Sc5SiTe5 (C2/m), (010) surface
functional: DFT-r2SCAN
E_vac − EF: 4.0 eV

HfBe5 (20-21) (P6/mmm)
functional: DFT-r2SCAN
E_vac − EF: 4.4 eV

Y3BBr3 (I4132), (310) surface
functional: DFT-r2SCAN
E_vac − EF: 2.7 eV

HfTi2Ge (Cmcm), (111) surface
functional: DFT-r2SCAN
E_vac − EF: 3.8 eV

Sc4GeN3 (10-10) (P63/mmc)
functional: DFT-r2SCAN
E_vac − EF: 2.8 eV

Ta3AsTe3 (12-31) (P63/m)
functional: DFT-PBEsol
E_vac − EF: 4.3 eV

CaMgGa3 (I-4m2), (112) surface
functional: r2SCAN+rVV10
E_vac − EF: 4.0 eV

Ta2NbIr (331) (Fm-3m)
functional: DFT-r2SCAN
E_vac − EF: 4.1 eV

Ta3Rh (321) (Pm-3n)
functional: DFT-PBEsol
E_vac − EF: 4.1 eV

MgCuZn (112) (Imma)
functional: DFT-r2SCAN
E_vac − EF: 4.1 eV

Sc2V2C3 (C2/m), (20-1) surface
functional: r2SCAN+rVV10
E_vac − EF: 3.1 eV

Hg8Cd7RhO16 (120) (C2/m)
functional: DFT-r2SCAN
E_vac − EF: 3.9 eV